First-principles data

[PBEsol+D3(BJ)] tetragonal BaAuZnGa2 intermetallic in I-4m2, (100) face, film 9.2 angstroms in thickness: workfunction = 3.6 eV
[r2SCAN+D3(BJ)] Ga6TeSe2S3 in P3m1, Si substituting for Ga (site 5 of 6), 5.56% Si: unit-cell edge length a = 3.710 Å, c-axis length = 23.83 Å, average bond length at the dopant site (4 nearest neighbors) = 2.507 Å, lattice volume change on a per-atom basis = -0.739 %
[HSE] Ta8Zn intermetallic, (110) slab, ≈14-Å-thick layer: workfunction = 5.1 eV
[r²SCAN] cubic ScAuZnAl intermetallic in F-43m, (110) face, film 6.8 angstroms in thickness: mean nearest-neighbor separation = 2.686 Å, vertical distance between the film's topmost and bottommost nuclei = 5.584 Å, shortest nearest-neighbor distance = 2.640 Å
[LAK] SiBiTe3, sheet: electron affinity = 3.7 eV
[rev-vdW-DF2] FePt2Ni intermetallic, (100) slab, thickness ≈ 9 Å, Ru substituted for the outermost Fe: density of states within about 0.2 eV of the Fermi energy = 1.448 states/eV per atom, spin polarization ratio near the Fermi energy = -18.29 %, largest local magnetic moment (spin contribution) = 2.952 μ_B
[r²SCAN] ZnCdW2Se8 in P2: mean Zn–neighbor distance (6 nearest neighbors) = 2.621 Å, mean Cd–neighbor distance (6 nearest neighbors) = 2.759 Å
[AM05] monoclinic Pd2AsSe(001) slab in P21/c, film 14.2 angstroms in thickness: density of states within about 0.2 eV of the Fermi energy = 0.502 states/eV per atom
[AM05] orthorhombic ordered Sn0.1Si0.4Ge0.5 in Imm2, neutral Sn-on-Ge antisite defect (Sn_Ge) (site 5 of 5), 30-atom simulation cell, with respect to the elemental phases (remark: doubtful: it includes the strain energy of another functional's geometry): formation enthalpy = 0.3 eV
[GGA-PBEsol] rhombohedral Mn2Al5 intermetallic in R-3m, neutral Al vacancy (V_Al) (11-fold site), 28-site supercell: density of states within about 0.4 eV of the Fermi energy = 0.712 states/eV per atom
[rev-vdW-DF2] monoclinic NbW3Se5Te3 in Cm: density of states within about 0.4 eV of the Fermi energy = 0.443 states/eV per atom
[GGA-PBEsol] tetragonal Ba2SrMg intermetallic in P4mm: enthalpy of formation = 0.0 eV atom⁻¹